First-principles data

monoclinic O₂Zr [P2₁/c, monoclinic], Zr-site Ag, charge 0, spin 1/2, about C1 symmetry, nucleus: Zr with 7 O at 2.06 to 2.25 Å, 4.76 Å from the atom with the most spin by DD-PBE0 on HSE06 geometries (remark: a lower, rearranged state exists; the isotropic part lacks core polarization) => axial ⁹¹Zr hyperfine coupling b (A∥ = a + 2b) -0.62 MHz
HfZrO4 [Pc], Ga on Hf's site next to N on O's site, polar orthorhombic phase, Hf and Zr in alternate (001) planes, charge -1, spin 1/2, on the O site with 2 Hf and 1 Zr at a mean 2.11 Å, about C1 symmetry, nucleus: Zr with 6 O at 2.02 to 2.31 Å and 1 N at 2.25 Å, 2.25 Å from the atom with the most spin by hybrid DFT (HSE06) (remark: this charge is never the stable one; the isotropic part lacks core polarization) => axial ⁹¹Zr hyperfine coupling b (A∥ = a + 2b) -0.73 MHz